Calculations on Mg4HgS5 (R3m) with r2SCAN meta-GGA yield a heat of formation of -1.37 eV atom⁻¹.
Calculations on trigonal Br1 F2 Na3 (P$\bar{3}$m1) with SOGGA11 yield a heat of formation of -2.11 eV atom⁻¹.